Computed values

With LDA on r2SCAN+rVV10 geometries, we obtain for a free-standing (101) film of 6 cation layers cut from tetragonal (P42/nmc) HfO2 (indexed on a 3.6 × 3.6 × 5.2 Å cell, bare, doped with 1 Zr for Hf per 45 Å² cell, dopants in the second cation layer) (remark: not checked against measurements; the doped film is only metastable) a solution energy (taking up monoclinic ZrO2 and giving off monoclinic HfO2) of -0.050 eV per Zr and a vacuum-level step change ΔΔE_vac (doped minus undoped, dopant side minus opposite side) of 0.01 eV.